N vacancy near the SiO2/Si3N4 interface, distance to interface 1 = 0.7 Å, in a-Si3N4, Si coordination number 3
functional: HSE
remark: one site in one model; a metastable level; this method missed its lab check; includes rebonding
vertical defect level above the valence band edge of amorphous Si3N4, charge state 0 to -1: 3.94 eV
energy gained by relaxing the defect in charge state -1 from the geometry of charge state 0: 1.16 eV
vertical defect level above the valence band edge of amorphous Si3N4, charge state -1 to 0: 1.60 eV
energy gained by relaxing the defect in charge state 0 from the geometry of charge state -1: 1.18 eV
ΔQ between the relaxed geometries of charge states 0 and -1: 3.4 amu^½ Å